Hf2TiSnO8 (Immm); HSE06 hybrid DFT (remark: doubtful: it includes the strain energy of another functional's geometry); formation energy referenced to the Cmmm phases of HfTiO4 and HfSnO4 15.00 meV per atom